Calculations on a C atom (in C2H5; bonded to 3 H and C) of the adsorbed product of the step GaEt3 → GaEt2* + Et* on bare monoclinic HfO2(-111) (coverage 0.76 per nm²) with r2SCAN+rVV10 (remark: the product may have lower forms) yield a smallest bond length d(C–H) of 1.09 Å, a max. C-H bond distance of 1.11 Å, a carbon–carbon bond length of 1.53 Å and a z coordinate relative to the highest non-hydrogen atom of the slab without adsorbate of 1.6 Å.

Calculations on a C atom (in C2H7GaNO; bonded to 3 H and N; one of 2 alike) of the adsorbed product of the step O-Ga(NMe2)2* + H2O → O-Ga(NMe2)(OH)* + HNMe2 (earlier: Ga(NMe2)3 monomer binds at O-H and loses NMe2 as HNMe2) on hydroxylated (0001) surface of wurtzite ZnO with 5.6 bridging OH groups per nm² (coverage 0.92 per nm²) with r2SCAN+rVV10 (remark: the slab has an unscreened polarization field; the product may have lower forms) yield a smallest bond length d(C–H) of 1.09 Å, a max. C-H bond distance of 1.10 Å, a bond length d(C-N) of 1.47 Å and a z coordinate relative to the highest non-hydrogen atom of the slab without adsorbate of 1.4 Å.